Task: estimate the PET-OMAD-S (machine-learned potential) result for Ti3V2N5 (R-3m).
Answer: enthalpy of formation -1.6 eV per atom